[PBEsol] beta-Si3N4, zirconium incorporated on the silicon sublattice, charge-neutral (remark: its small supercell probably lowers the symmetry): minimum principal value of the onsite force-constant tensor Φ_ii of the zirconium atom = 24.5 eV/Å², intermediate principal value of the onsite force-constant tensor Φ_ii of the zirconium atom = 31.7 eV/Å², largest eigenvalue of the on-site force-constant matrix of Zr = 38.5 eV/Å²
[PBEsol] cubic BAs, zirconium incorporated on the boron sublattice, net charge +1, off-centre Zr in the optimised geometry (remark: from a small supercell, whose images affect the defect strongly): minimum principal value of the onsite force-constant tensor Φ_ii of the zirconium atom = 7.5 eV/Å², intermediate principal value of the onsite force-constant tensor Φ_ii of the zirconium atom = 24.5 eV/Å², largest eigenvalue of the on-site force-constant matrix of Zr = 24.5 eV/Å²
[r²SCAN] monoclinic HfO2 [P21/c], Zr on Hf's site, neutral: minimum principal value of the onsite force-constant tensor Φ_ii of the zirconium atom = 22.9 eV/Å², intermediate principal value of the onsite force-constant tensor Φ_ii of the zirconium atom = 24.7 eV/Å², largest eigenvalue of the on-site force-constant matrix of Zr = 24.9 eV/Å²
[r²SCAN] wurtzite AlN [P6_3mc], zirconium incorporated on the aluminum sublattice, charge state q = 0, spin S = 1/2 (remark: the force constants are rough): minimum principal value of the onsite force-constant tensor Φ_ii of the zirconium atom = 14.2 eV/Å², intermediate principal value of the onsite force-constant tensor Φ_ii of the zirconium atom = 15.8 eV/Å², largest eigenvalue of the on-site force-constant matrix of Zr = 24.0 eV/Å²